DFT results

* Ca4S3 (space group R-3m), (10-11) surface, 10.2 Å film: SevenNet-0 (machine-learned potential) surface energy γ 0.74 J/m²
* cubic AgAuCaSr (space group F-43m), (110) slab, 7.9 Å thick film: WC (remark: doubtful: it includes the strain energy of another functional's geometry) surface energy γ 0.61 J/m²
* monoclinic Sn<sub>6</sub>AsTe<sub>3</sub>S<sub>2</sub> (space group C2/m), (010) slab, 19.1 Å thick film: TM (remark: doubtful: it includes the strain energy of another functional's geometry) surface energy γ 0.33 J/m²
* trigonal TlScGeCl<sub>6</sub> (space group P312), (11-20) slab, 6.7 Å thick film: HSE06 surface energy γ 0.08 J/m²
* tetragonal Zn<sub>2</sub>Pd<sub>5</sub>Mg (space group I4/mmm), (100) slab, 6.1 Å thick film: r²SCAN surface energy γ 1.51 J/m²
* CaGa4 (space group C2/m), (010) surface, 6.1 Å film: r²SCAN surface energy γ 0.92 J/m²
* VPtB (space group Cmcm), (001) surface, 7.3 Å film: HSE06 (remark: doubtful: it includes the strain energy of another functional's geometry) surface energy γ 2.97 J/m²
* TiAl2 (space group Pmmn), (010) surface, 3.7 Å film: r²SCAN surface energy γ 1.64 J/m²
* Ti6ZnTe2 (space group P-62m), (10-10) surface, 18.3 Å film: r²SCAN surface energy γ 1.37 J/m²
* hexagonal PtZrSi (space group P6<sub>3</sub>mc), (10-10) slab, 10.9 Å thick film: HSE12s (remark: doubtful: it includes the strain energy of another functional's geometry) surface energy γ 2.10 J/m²
* tetragonal AlGa<sub>2</sub> (space group P4/mmm), (001) slab, 6.1 Å thick film: PBEsol surface energy γ 0.62 J/m²
* LaPtAs (space group I41md), (110) surface, 7.4 Å film: PET-OMat-S (machine-learned potential) surface energy γ 0.86 J/m²
* tetragonal GaIn<sub>4</sub>As<sub>5</sub> (space group I-4), (100) slab, 14.2 Å thick film: HSE06 (remark: doubtful: it includes the strain energy of another functional's geometry) surface energy γ 0.85 J/m²
* trigonal La<sub>2</sub>CaTe<sub>3</sub> (space group P-3m1), (10-10) slab, 15.5 Å thick film: BLYP (remark: doubtful: it includes the strain energy of another functional's geometry) surface energy γ 0.69 J/m²
* FeCo3Pd2 (space group P-3m1), (10-10) surface, 9.0 Å film: PBEsol surface energy γ 2.13 J/m²
* Cu3In2 (space group P-3m1), (0001) surface, 5.4 Å film: r²SCAN surface energy γ 0.88 J/m²
* AuAg2Sn (space group I-4m2), (100) surface, 4.3 Å film: MACE-MPA-0 (machine-learned potential) surface energy γ 0.62 J/m²
* L21 SnPd<sub>2</sub>Y, (110) slab, 9.5 Å thick film: HISS (remark: doubtful: it includes the strain energy of another functional's geometry) surface energy γ 1.11 J/m²
* tetragonal Ag<sub>4</sub>TeO<sub>5</sub> (space group I4/m), (100) slab, 12.4 Å thick film: HSE06 (remark: doubtful: it includes the strain energy of another functional's geometry) surface energy γ 0.98 J/m²
* BaIr2B2 (space group I4/mmm), (101) surface, 7.4 Å film: r²SCAN surface energy γ 1.44 J/m²
* tetragonal Ga<sub>4</sub>RhSc<sub>5</sub> (space group P4/mmm), (110) slab, 9.3 Å thick film: MACE-MPA-0 (machine-learned potential) surface energy γ 1.21 J/m²
* monoclinic RhY<sub>2</sub>Si<sub>2</sub> (space group C2/m), (010) slab, 8.3 Å thick film: r²SCAN+D3(BJ) (remark: doubtful: it includes the strain energy of another functional's geometry) surface energy γ 2.01 J/m²
* LiCdBO3 (space group P-1), (110) surface, 8.8 Å film: HSE06 surface energy γ 0.95 J/m²
* orthorhombic Zn<sub>3</sub>Ir<sub>3</sub>Mg<sub>2</sub> (space group Amm2), (010) slab, 17.8 Å thick film: PBEsol surface energy γ 1.66 J/m²
* monoclinic Ag<sub>6</sub>YMg<sub>5</sub> (space group P2/m), (001) slab, 7.1 Å thick film: HSE06 (remark: doubtful: it includes the strain energy of another functional's geometry) surface energy γ 0.84 J/m²
* monoclinic V<sub>2</sub>Hf<sub>2</sub>C<sub>3</sub> (space group C2/m), (001) slab, 10.0 Å thick film: SevenNet-l3i5 (machine-learned potential) surface energy γ 2.26 J/m²
* ZrNb2CN2 (space group P-3m1), (10-10) surface, 8.2 Å film: r²SCAN surface energy γ 2.37 J/m²
* orthorhombic Sn<sub>2</sub>Lu (space group Cmcm), (001) slab, 8.5 Å thick film: BEEF-vdW (remark: doubtful: it includes the strain energy of another functional's geometry) surface energy γ 0.82 J/m²
* MgScS2 (space group R-3m), (11-20) surface, 5.4 Å film: HSE06 (remark: doubtful: it includes the strain energy of another functional's geometry) surface energy γ 1.00 J/m²
* tetragonal AgBa<sub>5</sub> (space group P4/mmm), (110) slab, 11.7 Å thick film: r²SCAN surface energy γ 0.33 J/m²
* tetragonal Zn<sub>2</sub>RuY (space group I4/mmm), (100) slab, 8.0 Å thick film: r²SCAN surface energy γ 1.37 J/m²
* hexagonal Ga<sub>3</sub>FeNb<sub>2</sub> (space group P6<sub>3</sub>/mmc), (10-10) slab, 8.7 Å thick film: HSE06 (remark: doubtful: it includes the strain energy of another functional's geometry) surface energy γ 1.77 J/m²